Pnma GeSe (001)/Fm3̄m PoO₂ (110) stack / r2SCAN+rVV10 with HSE06 band edges (remark: this method missed its lab check) / conduction-band edge of GeSe above that of PoO₂ 0.85 eV
Fm3̄m PbSe (111)/R3̄m NaHoS₂ (0001) stack / r2SCAN+rVV10 with HSE06 band edges (remark: 4f levels left out; this method missed its lab check) / conduction-band edge of PbSe above that of NaHoS₂ -1.52 eV
P3̄m1 Ge₂Sb₂Te₅ (0001)/Fm3̄m PbSe (111) stack / r2SCAN+rVV10 with HSE06 band edges (remark: this method missed its lab check) / conduction-band edge of Ge₂Sb₂Te₅ above that of PbSe -0.23 eV
Pnma Bi₂S₃ (100)/I4̄2d CdSnP₂ (110) stack / r2SCAN+rVV10 with HSE06 band edges / conduction-band edge of Bi₂S₃ above that of CdSnP₂ -1.05 eV